First-principles data

CaCo2O6 in P-31m, No. 162, uniaxial strain ε = +1.5% along [11-20] by r²SCAN (remark: doubtful: the cells may differ in a second way, such as a distortion that only some of them made, so their differences needn't come from the stated change) → min. optical phonon freq. at Γ (imag. as negative) -296.0 cm-1